Simulation summary

With RPBE, we obtain for sodium lanthanum tin oxide (NaLaSn2O6) (Fm-3m, No. 225) (pressurized to 2.5 GPa) a calculated VBM–CBM gap of 1.69 eV.